Simulation summary

With r2SCAN+rVV10, we obtain for the etch step (*O)SiF3 + CH3F(g) → *OCH3 + SiF4(g) (CH3F breaking the last Si-O back bond; once the site has reacted with 2 HF) on OH-functionalized amorphous SiO₂ at 4.1 OH/nm² (Si center with bond distances of 1.56, 1.57 and 1.57 Å to F and 1.60 Å to O before reaction, 1.60 Å bond cleaved, 1.45 nm² simulation cell) (remark: one patch of a glass that a learned potential made; one site of one small amorphous model; the surface is metastable, as it has a lower form) a highest occupied level of the slab (after the step, with any gaseous product gone, relative to vacuum) of -7.67 eV, a lowest unoccupied level of the slab (after the step, with any gaseous product gone, relative to vacuum) of -1.47 eV and a change in the cell's outward dipole (after the step, with any gaseous product gone, from the surface before the step) of 0.25 e Å. Calculations on an O atom (bonded to 1 In, 1 Ga and 1 Zn; 2.39 Å from the defect) at interstitial H (charge +1; as a hydroxyl; nearest metals Zn at 2.5 Å, In at 2.7 Å, Ga at 2.8 Å, Ga at 3.0 Å and In at 3.1 Å) in amorphous mixed oxide of indium, gallium and zinc in the atomic proportions 3:1:2 with HSE06 on r2SCAN geometries (remark: such values missed their lab check; a learned potential made the glass; the structure isn't a minimum in HSE06) yield a quadrupole coupling C_Q of ¹⁷O of 5.09 MHz. With r²SCAN, we obtain for a Zn atom (bonded to 5 O; to 4 O without the defect; 1.55 Å from the defect) at an O vacancy holding one H (charge +1; as H on metal; the missing O was bonded to 3 In and 1 Zn; nearest metals Zn at 1.6 Å, In at 2.1 Å, In at 2.6 Å, Zn at 3.0 Å and In at 3.0 Å) in amorphous mixed oxide of indium, gallium and zinc in the atomic proportions 5:1:3 (remark: such values missed their lab check; a learned potential made the glass; the sign means little, as η is near 1) a quadrupole coupling C_Q of ⁶⁷Zn of 6.9 MHz and a field-gradient asymmetry η of 0.98. With PBEsol ΔSCF on r2SCAN+rVV10 geometries, we obtain for a C atom (bonded to 3 H and O) of intact adsorbed SiMe3(OMe) on bare (010) surface of NiSi (space group Pnma, b < a and b < c) (surface concentration Γ = 0.89 nm⁻²) (remark: not checked against measurements; the thin slab distorts; the surface is metastable, as it has a lower form) a core-level C 1s binding-energy shift (relative to C bonded to 3 H and O in gaseous SiMe3(OMe), after adding the adsorbate-free surface's work function) of -0.62 eV. With r²SCAN, we obtain for a Ga atom (bonded to 4 O; 3.21 Å from the defect) at interstitial H (charge +1; as a hydroxyl; nearest metals Ga at 2.4 Å, In at 2.6 Å, Zn at 2.8 Å, Ga at 3.2 Å and Zn at 3.3 Å) in low-density amorphous InGaZnO₄ (4.75 g/cm³) (remark: such values missed their lab check; a learned potential made the glass) a quadrupole coupling C_Q of ⁷¹Ga of -17.4 MHz and a field-gradient asymmetry η of 0.68. Calculations on the removal of one surface atom as GeCl(g) on (2×1)-reconstructed Si₀.₅Ge₀.₅(100) surface with every dimer atom capped by a single Cl, after adsorbing 6.5 × 10¹⁴ O atoms/cm² (in-plane supercell area: 1.23 nm2) with rev-vdW-DF2//r2SCAN+rVV10 (remark: not checked against measurements; a rebuilt layer, which a real surface needn't reach; an upper bound; one random arrangement of the alloy) yield a removal energy (at the easiest site found, with any ligands taken from the surface) of 2.26 eV. With B3LYP-D4/C-PCM, we obtain for the third transition state in the aqueous cleavage of the Si-N bond of SiF3-NHSiH3 (a cluster model of silicon nitride) by water (3 further explicit waters, in pure water, associative path; at this point: H transfer) a Si-N distance (bond to the leaving group) of 1.794 Å and a magnitude of the imaginary frequency of 911 cm-1. With ωB97M-V//ωB97X-D3(BJ), we obtain for the gas-phase DEA reaction CuCl(N₂) + e⁻ → Cu(N₂) + Cl⁻ (remark: not checked against measurements; a ligand is only loosely held, with no true bond) a thermochemical threshold energy at 0 K of 1.16 eV. Calculations on wurtzite ZnO alloyed with Cd at 25% of the cation sites ((0001)-oriented film at -1% biaxial strain, single Zn₃₆Cd₁₂O₄₈ special quasirandom structure, monodomain) with LDA (remark: not checked against measurements; the gap is narrow, which makes responses unsure) yield a piezoelectric constant e33 of 1.31 C/m², a piezoelectric constant e31 of -0.78 C/m², a piezoelectric constant e15 of -0.60 C/m² and a piezoelectric constant e31,f of a clamped film of -1.51 C/m². Calculations on H₂O₂ + Ge(OH)₃(SGeH₃) → Ge(OH)₃(OOH) + SH(GeH₃) (in water) (1 molar in pure water, molecules treated as undissociated, explicit solvent omitted) with LC-ωPBE-D3(BJ)/SMD//B3LYP-D4 (remark: checked against only a few measurements) yield a Gibbs energy of reaction at 25 °C of 27.5 kJ/mol. With r2SCAN on r2SCAN+rVV10 geometries, we obtain for a Cl atom (bonded to Si; one of 2 alike) of intact adsorbed SiCl2 on bare CoSi2(111), ending in a Si-Co-Si trilayer (coverage 0.91 per nm²) a Bader charge of Cl (ground state) of -0.74 e, a Bader charge of Cl (with the core hole, counting its charge) of -0.06 e and an adsorbate's gain of Bader electrons with the core hole (which overstates the charge transfer) of 0.73. Calculations on SiPh(OMe)3 adsorbed on amorphous HfO2 with 6.7 OH per nm² (coverage 0.42 per nm², intact) with HSE06-D3//r2SCAN+rVV10 (remark: not checked against measurements; one small patch, and a learned potential made the glass) yield an adsorption energy (negative if bound) of -1.71 eV. Calculations on Ga adatom on free-standing 1H-WS₂ monolayer with a WS_3 vacancy cut from the upper face, one W removed with three of its S neighbours (at its adsorption site for approach from above, sheet supercell of 77 atoms) with r2SCAN+rVV10 yield a highest filled level relative to the vacuum (on the atom's side) of -5.19 eV and a lowest empty level relative to the vacuum (on the atom's side) of -4.83 eV. With rev-vdW-DF2, we obtain for Cu(CH3) adsorbed on Al-terminated θ-CuAl2(001) (remark: this method missed its lab check) a formation energy (against Cu(s), CH4(g) and H2(g)) of 0.72 eV. With rev-vdW-DF2//r2SCAN+rVV10, we obtain for the reaction WCl5 → WCl5* (between the inhibitors) at a full inhibitor layer of butanethiol (bound by BuSH → C4H9* + S* + ½ H2; 2.7 per nm²) on clean W(110) surface (1.48 nm² periodic slab model) (remark: not checked against measurements; the adsorbed precursor is ionized, so this holds only at about one per cell; the inhibitors move aside, over an unknown barrier; the top may be a constrained point on the way into the layer) an activation barrier (from the adsorbed state) of 0.31 eV. Calculations on gaseous MoCpMe (name: (cyclopentadienyl)(methyl)molybdenum) with PBE0-D3(BJ)//ωB97X-D3(BJ) (remark: not checked against measurements) yield a vertical ionization energy of 6.27 eV, an adiabatic ionization energy of 6.06 eV, a vertical electron affinity of 0.31 eV, an adiabatic electron affinity of 0.36 eV and an anion vertical detachment energy of 0.64 eV.